Simulation summary

HSE06+D3(BJ) gives a 2D sheet of LiZnCl$_3$ [Cmc2$_1$, no. 36] (3 layers) a calculated minimum direct band gap of 6.044 eV.